First-principles data

O vacancy near the amorphous Al2O3/β-Ga2O3(-201) interface, 3.1 Å into the amorphous Al2O3 from interface 1, total charge +1, reaction: H in the O vacancy → the vacancy + H on a nearby anion by HISS (remark: one path at one site in one model; the reactants have a lower arrangement; not checked against measurements) -> activation barrier in the forward direction 3.00 eV, ΔE = E_final − E_initial 2.83 eV
reaction Si(CH3)(OCH(CH2N(CH3)2)(CH3))* → SiOCH(CH2N(CH3)2)(CH3)* + CH3* on Ni(111) by r2SCAN+rVV10//rev-vdW-DF2 (remark: not checked against measurements) -> surface reaction energy ΔE, each adsorbate in its own cell 0.25 eV
interstitial N at the coincidence interface of Si-terminated NiSi2(111) with Si-terminated 3C-SiC(111), most stable interstitial site, one solute atom per 1.13 nm², matched at 9:13 surface cells, rotated by 13.9°, SiC strained by 2.9% and 2.9% by DFT-r2SCAN (remark: not checked against measurements; an idealized interface, with no sites tried inside the SiC) -> energy of the segregated solute minus that of the solute at an interstitial site in bulk NiSi2 -1.96 eV
non-crystalline SiO2 with 4.1 surface OH groups per square nanometer, reaction O-[C5H13O2Si]* + MoOCl4 → O-MoCl4(O[C5H13O2Si])* at a full inhibitor layer of trimethoxy(propyl)silane (bound by Si(nPr)(OMe)3 + H* → SiC5H13O2* + CH4O; 2.8 per nm²), less one molecule per cell,, in-plane cell area 1.45 nm² by r2SCAN+rVV10 (remark: an unconfirmed saddle; one patch of a glass that a learned potential made; the slab has a lower form) -> shorter reacting Si-O distance at the transition state 1.87 angstrom, d_long(Si-O) of the reacting pairs at the TS 2.08 angstrom, Mo–O distance between the reacting atoms in the transition state 2.43 angstrom
amorphous InGaZnO4 of low density (5.53 g/cm³), O atom (bonded to 1 In, 1 Ga and 1 Zn; 2.70 Å from the defect) at an O vacancy (charge +2; the missing O was bonded to 2 In, 1 Ga and 1 Zn; nearest metals Ga at 2.2 Å, In at 2.3 Å, In at 2.6 Å, Zn at 3.7 Å and Zn at 3.7 Å) by DFT-r2SCAN (remark: such values missed their lab check; a learned potential made the glass; includes a lasting rearrangement of the glass) -> ¹⁷O quadrupolar coupling constant C_Q 5.47 MHz, asymmetry ηQ of the quadrupole coupling tensor 0.42
bare Si(001) slab with the (2×1) reconstruction, band of the symmetric Si-H stretch of SiH2 bonded to two Ge (one mode per cell) at the reacting site after the step SiH2(g) → SiH2* (at neighbouring atoms of two dimers in one row (bare Ge and bare Ge)), 2.4 nm² per periodic cell by rev-vdW-DF2 (remark: not checked against measurements; the product may have lower forms) -> infrared intensity per cell for polarization perpendicular to the surface 31 km/mol
aqueous cleavage of the B-O bond of B(OH)2-OSi(OH)3 (a cluster model of borosilicate glass) by OH⁻ with N(CH3)4⁺, 3 additional explicit water molecules, 1 M preassociated etchant, associative pathway by B3LYP-D4/C-PCM (remark: this method missed its lab check) -> ΔG at 25 °C from the lower to the upper of the two points defining the ωB97M-V barrier 38.7 kJ/mol
β-silicon nitride, C dopant on a Si site complexed with a P dopant on a Si site, charge 0, spin 1/2, about C1 symmetry, nucleus: Si with 4 N at 1.72 to 1.76 Å, 2.73 Å from the atom with the most spin by DFT-HSE06 -> integrated spin magnetization in the atom's Voronoi volume 0.014 electrons, spin-up minus spin-down s occupation in the atom's PAW sphere 0.005 electrons, p-projected spin magnetization within the atom's PAW sphere 0.006 electrons, atomic d spin population ρd (PAW sphere) 0.002 electrons
Ti(NH2)(HI)I3 on the mixed nitrogen/titanium-terminated TiN (100) surface by r2SCAN+rVV10//rev-vdW-DF2 (remark: the same calculation in rev-vdW-DF2 missed its lab check; a pose with a barely broken bond is lower; some starts fell apart, so it may be short-lived) -> energy of formation from Ti(s), HI(g), NH3(g) and H2(g) -7.80 eV
gaseous SiMe2(NHMe), name: dimethyl(methylamido)silicon by binary-encounter-Bethe (BEB) theory on Hartree-Fock orbitals with an ωB97M-V threshold (remark: not checked against measurements) -> total EI cross section (8 eV) 0.341 Å², total EI cross section (10 eV) 0.757 Å², total EI cross section (12 eV) 1.27 Å², total EI cross section (15 eV) 2.46 Å², total EI cross section (20 eV) 5.68 Å², total EI cross section (30 eV) 10.3 Å²
the gas-phase reaction TaCl4(OtBu) → TaCl3(OtBu) + Cl by PBE0-D3(BJ) -> bond dissociation energy at 298 K (as an enthalpy) 379.6 kJ/mol, reaction entropy at a temperature of 298 K and a pressure of 1 bar 152 J/(mol K)
V_O with added Se near the a-Al2O3/a-InGaZnO4 interface, distance from interface 1 into the amorphous Al2O3: 0.6 Å by TASK (remark: one site in one model; a metastable level in HSE06; the passivant doesn't stay bonded at the defect; includes a wider rearrangement of the stack; its depth differs with its charge; the same calculation in HSE06 missed its lab check) -> Et − Ev (+4/+3), a-InGaZnO4 1.26 eV